Calculations on Fe2Th (Fd-3m) with DFT-LDA yield a density of states within about 0.2 eV of the Fermi level of 1.405 states/eV per atom, a spin polarisation near the Fermi level of -58.23 % and a largest spin moment on one atom of 1.732 μB.

Calculations on SbNiO3 (P4mm) with rev-vdW-DF2 yield a volume of 11 Å³/atom.

Calculations on Sr3Hg (Fm-3m) (on the lattice of Sr3In) with PW91 (remark: without LO-TO splitting) yield a highest zone-center phonon of 114 cm-1.

Calculations on Mo4S3Se5 (P3m1) (+0.8% biaxial strain in the (0001) plane) with MACE-MPA-0+D3(BJ) (machine-learned potential) yield a volume of 20 Å³/atom.

With PET-MAD-S 1.6 (machine-learned potential), we obtain for K2BrCl (P4/mmm) a formation energy of -2.1 eV/atom.

With HSE06@PBE, we obtain for Sn2KCsCl6 (P4/mmm) (on the lattice of CsRbSn2Cl6) a calculated smallest direct gap of 1.060 eV.

With DFT (PBEsol), we obtain for Sc2Ga2As3N (I4/mmm) a density of states within about 0.2 eV of the Fermi level of 0.191 states/eV per atom, a shear modulus (Hill average) of 53.93 GPa, a Young's modulus (Hill average) of 136.6 GPa, an elastic constant C11 of 211.3 GPa, an elastic constant C12 of 52.90 GPa and an elastic constant C13 of 39.48 GPa.

Calculations on Si3Sn (Cm) (on the lattice of Ga3Sn) with DFT (PBEsol) yield a density of states within about 0.2 eV of the Fermi level of 0.508 states/eV per atom.

With DFT (PBEsol), we obtain for half-Heusler ScPdSb (F-43m) a lowest optical phonon at the zone centre (negative if imaginary) of 174.7 cm⁻¹.

Calculations on TaNbCN (P3m1) (-1.2% uniaxial strain along [0001]) with AM05 yield a density of states within about 0.2 eV of the Fermi level of 0.507 states/eV per atom and a mean Fermi velocity of 3.813 10⁵ m/s.

When PbSe (cubic, Fm-3m) is measured, the band gap is 0.27 eV (300 K). Calculations on PbSe (Cmcm) with AM05 yield a calculated band gap of 0.8 eV.

Calculations on Cd2HgS2Se (P3m1) (-0.8% biaxial strain in the (0001) plane) with HSE06 hybrid DFT yield a calculated band gap of 1.2 eV.